Q: What does rev-vdW-DF2 give for Cl at a subsurface interstitial site of Cu(100) (1.7 Cl atoms/nm², most stable site 2.15 to 4.3 Å deep) (remark: metastable, as a structure with a displaced host atom lies over 1 eV lower)?
A: The height of Cl above the clean surface's top atoms is -3.87 Å, the distance from Cl to the nearest Cu is 2.11 Å and the Bader charge of Cl is -0.59 e.